Formula & Case & Functional & Remark & Core-level Co 2p3/2 binding energy (from the Fermi level, calibrated to one measured line) [eV] \\
\hline
adsorbate-free Co(0001) & surface Co atom (bonded to 9 Co, and to Si of the adsorbate; level with the adsorbate-free surface's top heavy atom) beside reacted SiMe3(NHSiMe3) (split into C5H16NSi2 (on Co) and CH3 (on Co)), adsorbed at an areal density of 0.68/nm² & r2SCAN ΔSCF on r2SCAN+rVV10 geometries & its lab check passed, but had no case like this; its calibration, in a metal, may not carry over; other products may be lower; about the mean of a spin-split line & 778.38 \\